First-principles data

With r²SCAN shifted to the HSE06 gap, we obtain for Ba2K3O6Os (space group #12) a refractive index (589 nm, 5° from c) of 1.98, a refractive index (589 nm, nearly ⊥ bc plane) of 2.04 and an index of refraction for b-polarized light (589 nm) of 2.05.
Calculations on K2CoO2 (space group P21/c) with r²SCAN+U shifted to the HSE06 gap yield a refractive index (589 nm, 16° from c) of 1.73, an index of refraction for b-polarized light (589 nm) of 1.77 and a n(589 nm) at 43° from the a axis of 1.85.
Calculations on La2O2(CO3) (space group C2/c) with r²SCAN shifted to the HSE06 gap yield a RI at 589 nm (along a) of 1.88, an index of refraction for b-polarized light (589 nm) of 1.88 and a refractive index at 589 nm normal to the ab plane of 1.92.
With r²SCAN+rVV10 shifted to the HSE06 gap, we obtain for Cl6SnTl2Zn (space group #1) a refractive index (589 nm, 23° from c) of 2.03, a n(589 nm) at 20° from the a axis of 2.11 and a refractive index at 589 nm for light polarized at 60° to b of 2.12.
With r²SCAN shifted to the HSE06 gap, we obtain for Cu2NdO7Sr2Tl (space group #25) a RI at 589 nm (along a) of 2.57, an index of refraction for b-polarized light (589 nm) of 2.37 and a RI at 589 nm (along c) of 2.56.
With r²SCAN+rVV10 shifted to the HSE06 gap, we obtain for C14H18Cl2N2O2 (space group #2) a refractive index (589 nm, 39° from c) of 1.58, a n(589 nm) at 39° from the a axis of 1.91 and a refractive index at 589 nm for light polarized at 41° to b of 2.04.
With r²SCAN+rVV10 shifted to the HSE06 gap, we obtain for AtBr3Mg2 (space group #164) an ordinary refractive index at 589 nm of 2.00 and a RI at 589 nm (along c) of 1.98.
Calculations on LaN4ReSr (space group #11) with r²SCAN shifted to the HSE06 gap yield a n (λ = 589 nm, E nearly ⊥ ab) of 2.44, an index of refraction for b-polarized light (589 nm) of 2.45 and a n(589 nm) at 3° from the a axis of 2.58.
With r²SCAN+rVV10 shifted to the HSE06 gap, we obtain for VF5 (vanadium(V) fluoride) (space group #19) a RI at 589 nm (along a) of 1.81, an index of refraction for b-polarized light (589 nm) of 1.87 and a RI at 589 nm (along c) of 1.76.
With r²SCAN+U shifted to the HSE06 gap, we obtain for AsK3Ni2O6 (space group #12) a refractive index at 589 nm normal to the ab plane of 1.86, an index of refraction for b-polarized light (589 nm) of 1.94 and a RI at 589 nm (along a) of 1.94.
With r²SCAN+rVV10 shifted to the HSE06 gap, we obtain for Ag2BaS2 (space group #141) an ordinary refractive index at 589 nm of 2.46 and a RI at 589 nm (along c) of 2.50.
With r²SCAN shifted to the HSE06 gap + spin-orbit coupling, we obtain for BiGaNi2Zr2 (space group #122) an ordinary refractive index at 589 nm of 4.53 and a RI at 589 nm (along c) of 4.80.
With r²SCAN+rVV10 shifted to the HSE06 gap, we obtain for BrIn2S (space group #12) an index of refraction for b-polarized light (589 nm) of 2.83, a n(589 nm) at 44° from the a axis of 2.88 and a refractive index (589 nm, 39° from c) of 3.43.
With r²SCAN shifted to the HSE06 gap, we obtain for Ba3P4O13 (barium tetrapolyphosphate) (space group #1) a refractive index (589 nm, 34° from c) of 1.63, a n(589 nm) at 27° from the a axis of 1.64 and a refractive index at 589 nm for light polarized at 45° to b of 1.64.
Calculations on K2Li2PaTe4 (space group #12) with r²SCAN+rVV10 shifted to the HSE06 gap yield a refractive index (589 nm, 10° from c) of 2.37, a refractive index (589 nm, nearly ⊥ bc plane) of 2.45 and an index of refraction for b-polarized light (589 nm) of 2.48.
With r²SCAN+rVV10 shifted to the HSE06 gap, we obtain for PaRb2S4Sr (space group #10) a refractive index (589 nm, 34° from c) of 2.07, an index of refraction for b-polarized light (589 nm) of 2.16 and a n(589 nm) at 17° from the a axis of 2.27.
Calculations on F6HfKNa (space group #163) with r²SCAN shifted to the HSE06 gap yield an ordinary refractive index at 589 nm of 1.39 and a RI at 589 nm (along c) of 1.38.
Calculations on C13H12O2S2 (space group #4) with r²SCAN+rVV10 shifted to the HSE06 gap yield a n(589 nm) at 47° from the a axis of 1.90, an index of refraction for b-polarized light (589 nm) of 1.92 and a refractive index (589 nm, 33° from c) of 2.10.
With r²SCAN shifted to the HSE06 gap, we obtain for C2KNdO6 (space group #31) a RI at 589 nm (along a) of 1.68, an index of refraction for b-polarized light (589 nm) of 1.68 and a RI at 589 nm (along c) of 1.64.
With r²SCAN+rVV10 shifted to the HSE06 gap, we obtain for C14H13NO (space group #7) a refractive index (589 nm, 20° from c) of 1.67, an index of refraction for b-polarized light (589 nm) of 1.83 and a n(589 nm) at 27° from the a axis of 2.70.
Calculations on Br4H2TbTm (space group #187) with r²SCAN+rVV10 shifted to the HSE06 gap yield an ordinary refractive index at 589 nm of 2.18 and a RI at 589 nm (along c) of 2.10.
Calculations on BiS3Sb (space group #12) with r²SCAN+rVV10 shifted to the HSE06 gap yield a n(589 nm) at 7° from the a axis of 3.76, a n (λ = 589 nm, E nearly ⊥ ab) of 4.40 and an index of refraction for b-polarized light (589 nm) of 4.68.
Calculations on MnO6Se2Sr (space group #14) with r²SCAN+U shifted to the HSE06 gap yield an index of refraction for b-polarized light (589 nm) of 1.81, a refractive index (589 nm, 51° from c) of 1.81 and a n(589 nm) at 30° from the a axis of 1.83.
With r²SCAN+U shifted to the HSE06 gap, we obtain for NaO4V2 (space group #59) a RI at 589 nm (along a) of 1.84, an index of refraction for b-polarized light (589 nm) of 1.93 and a RI at 589 nm (along c) of 2.54.